Simulation summary

r2SCAN+U+rVV10 run on BaCu2MnCl8 in C2/m, #12 finished: electron effective mass along b = 0.83 m_0, m_e* (6° from a*) = 3.0 m_0, electron m* at 6° relative to the c axis = 8.9 m_0